DFT results

Formula; System; Functional; Remark; Result
gaseous YCl2(OEt); name: dichloro(ethoxo)yttrium; PBE0-D3(BJ)//ωB97X-D3(BJ); not checked against measurements; "vertical ionisation energy (VIE) 9.98 eV; ionization energy (adiabatic) 9.33 eV; EA (vertical) 0.98 eV; adiabatic electron affinity (AEA) 1.13 eV; first VDE of the corresponding monoanion 1.32 eV"
gaseous Ni(CO)(PH3); name: carbonyl(phosphine)nickel; ωB97M-V//ωB97X-D3(BJ); "not checked against measurements; unsure, as CCSD(T) disagrees; the double hybrid and the other functionals disagree"; "vertical ionisation energy (VIE) 6.74 eV; ionization energy (adiabatic) 6.41 eV"
gaseous BCl(OEt); name: chloro(ethoxo)boron; PBE0-D3(BJ)//ωB97X-D3(BJ); not checked against measurements; "vertical ionisation energy (VIE) 8.30 eV; ionization energy (adiabatic) 6.50 eV; EA (vertical) 0.26 eV; electron affinity (adiabatic, anion in loosely held pieces) 0.83 eV"
gaseous Sc(NH2)3; name: triamidoscandium; r2SCAN-D4//ωB97X-D3(BJ); not checked against measurements; "vertical ionisation energy (VIE) 8.13 eV; ionization energy (adiabatic) 7.95 eV"
gaseous ZrH(NHMe)3; name: hydridotris(methylamido)zirconium; r2SCAN-D4//ωB97X-D3(BJ); not checked against measurements; "vertical ionisation energy (VIE) 7.74 eV; ionization energy (adiabatic) 7.42 eV"
gaseous WCl(OH); name: chloro(hydroxo)tungsten; ωB97M-V//ωB97X-D3(BJ); "not checked against measurements; a ground state's spin is unsure"; "vertical ionisation energy (VIE) 7.79 eV; ionization energy (adiabatic) 7.72 eV; EA (vertical) 0.57 eV; adiabatic electron affinity (AEA) 1.13 eV"
gaseous HfOCl2; name: dichlorooxohafnium; PBE0-D3(BJ)//ωB97X-D3(BJ); not checked against measurements; "vertical ionisation energy (VIE) 10.79 eV; ionization energy (adiabatic) 10.14 eV; EA (vertical) 2.12 eV; adiabatic electron affinity (AEA) 2.16 eV; first VDE of the corresponding monoanion 2.33 eV"
gaseous TaCl4(OPh); name: tetrachloro(phenoxo)tantalum; ωB97M-V//ωB97X-D3(BJ); not checked against measurements; "vertical ionisation energy (VIE) 8.97 eV; ionization energy (adiabatic) 8.37 eV; EA (vertical) 1.71 eV; adiabatic electron affinity (AEA) 2.41 eV; first VDE of the corresponding monoanion 2.75 eV"
gaseous PtMe3; name: trimethylplatinum; B2GP-PLYP-D3(BJ)//ωB97X-D3(BJ); not checked against measurements; "vertical ionisation energy (VIE) 7.34 eV; ionization energy (adiabatic) 6.41 eV; EA (vertical) 1.05 eV; adiabatic electron affinity (AEA) 1.97 eV; first VDE of the corresponding monoanion 2.84 eV"
gaseous GaCl2(NHtBu); name: (tert-butylamido)dichlorogallium; r2SCAN-D4//ωB97X-D3(BJ); this method's mean absolute error is over its lab check's limit; vertical ionisation energy (VIE) 8.86 eV
gaseous SnOBr2; name: dibromooxotin; ωB97M-V//ωB97X-D3(BJ); not checked against measurements; "vertical ionisation energy (VIE) 9.91 eV; ionization energy (adiabatic) 9.44 eV; EA (vertical) 1.75 eV; adiabatic electron affinity (AEA) 3.06 eV"
gaseous (CH2SiH2)2; name: 1,3-disilacyclobutane; B2GP-PLYP-D3(BJ)//ωB97X-D3(BJ); -; "vertical ionisation energy (VIE) 9.77 eV; ionization energy (adiabatic) 9.11 eV"
gaseous IrCp(CO)2; name: dicarbonyl(cyclopentadienyl)iridium; B2GP-PLYP-D3(BJ)//ωB97X-D3(BJ); not checked against measurements; "vertical ionisation energy (VIE) 7.72 eV; ionization energy (adiabatic) 7.56 eV; adiabatic electron affinity (AEA) 0.34 eV; first VDE of the corresponding monoanion 1.34 eV"
gaseous WS3; name: tungsten trisulfide; ωB97M-V//ωB97X-D3(BJ); not checked against measurements; "vertical ionisation energy (VIE) 8.93 eV; ionization energy (adiabatic) 8.79 eV; EA (vertical) 3.39 eV; adiabatic electron affinity (AEA) 3.81 eV"
gaseous AlMe2(NEt2); name: (diethylamido)dimethylaluminium; r2SCAN-D4//ωB97X-D3(BJ); this method's mean absolute error is over its lab check's limit; vertical ionisation energy (VIE) 7.74 eV
gaseous SiH2Ph; name: dihydrido(phenyl)silicon; r2SCAN-D4//ωB97X-D3(BJ); not checked against measurements; "vertical ionisation energy (VIE) 7.55 eV; ionization energy (adiabatic) 6.90 eV; EA (vertical) 0.99 eV; adiabatic electron affinity (AEA) 1.38 eV; first VDE of the corresponding monoanion 1.83 eV"
gaseous W(C6H6)(CO)3; name: (benzene)tricarbonyltungsten; PBE0-D3(BJ)//ωB97X-D3(BJ); not checked against measurements; "vertical ionisation energy (VIE) 7.43 eV; ionization energy (adiabatic) 7.31 eV; adiabatic electron affinity (AEA) 0.47 eV; first VDE of the corresponding monoanion 1.08 eV"
gaseous RuF2(CO); name: carbonyldifluororuthenium; ωB97M-V//ωB97X-D3(BJ); not checked against measurements; "vertical ionisation energy (VIE) 9.93 eV; ionization energy (adiabatic) 9.31 eV; EA (vertical) 2.49 eV; adiabatic electron affinity (AEA) 2.68 eV; first VDE of the corresponding monoanion 2.95 eV"
gaseous RuO2F; name: fluorodioxoruthenium; r2SCAN-D4//ωB97X-D3(BJ); "not checked against measurements; the double hybrid and the other functionals disagree"; vertical ionisation energy (VIE) 10.57 eV
gaseous GeCl3(NiPr2); name: trichloro(diisopropylamino)germane; PBE0-D3(BJ)//ωB97X-D3(BJ); not checked against measurements; "vertical ionisation energy (VIE) 8.43 eV; ionization energy (adiabatic) 7.93 eV; adiabatic electron affinity (AEA) 1.37 eV; first VDE of the corresponding monoanion 2.99 eV"
gaseous CoFCl; name: chlorofluorocobalt; ωB97M-V//ωB97X-D3(BJ); not checked against measurements; "vertical ionisation energy (VIE) 11.09 eV; ionization energy (adiabatic) 10.90 eV; EA (vertical) 2.25 eV; adiabatic electron affinity (AEA) 2.31 eV; first VDE of the corresponding monoanion 2.39 eV"
gaseous CHF2CF2; name: 1,1,2,2-tetrafluoroethyl radical; CCSD(T)//ωB97X-D3(BJ); not checked against measurements; "vertical ionisation energy (VIE) 10.26 eV; EA (vertical) 0.50 eV; first VDE of the corresponding monoanion 2.62 eV"
gaseous SiH3Me; name: methylsilane; ωB97M-V//ωB97X-D3(BJ); not checked against measurements; "vertical ionisation energy (VIE) 11.69 eV; ionization energy (adiabatic) 10.42 eV"
gaseous Nb(vinyl)F4; name: tetrafluoro(vinyl)niobium; B2GP-PLYP-D3(BJ)//ωB97X-D3(BJ); not checked against measurements; "vertical ionisation energy (VIE) 11.10 eV; ionization energy (adiabatic) 9.78 eV; EA (vertical) 1.05 eV; adiabatic electron affinity (AEA) 1.72 eV; first VDE of the corresponding monoanion 2.20 eV"